[r2SCAN] LaB3C3 (Pm-3n): calculated band gap = 0.75 eV
[r²SCAN+rVV10] hexagonal SrAs (strontium arsenide) (P-6m2): volume per atom = 30.6 Å^3/atom